Calculations on Al2Pt2RuCoTi2 in C222, orthorhombic with r²SCAN yield a mean distance from Ru to its 12 nearest neighbours of 2.752 Å.
Calculations on Rh2Ir2RuCuW2 in C222, orthorhombic with r²SCAN yield a mean distance from Ru to its 12 nearest neighbours of 2.707 Å.
With GGA-PBEsol, we obtain for Au4RhRu3 in C222, orthorhombic a mean distance from Ru to its 12 nearest neighbours of 2.770 Å.
With GGA-PBEsol, we obtain for Au4Rh3Ru in C222, orthorhombic a mean distance from Ru to its 12 nearest neighbours of 2.774 Å.
Calculations on Pt2Ni2Cu3Ru in Fmmm with r²SCAN yield a mean distance from Ru to its 12 nearest neighbours of 2.608 Å.